KLiO (P4/nmm) was studied in GGA-PBEsol, where its electron effective mass equals 0.50 electron masses. Within vdW-DF-C09, BaZrS$_{3}$ (#167) is found to have an electron effective mass of 0.30 electron masses.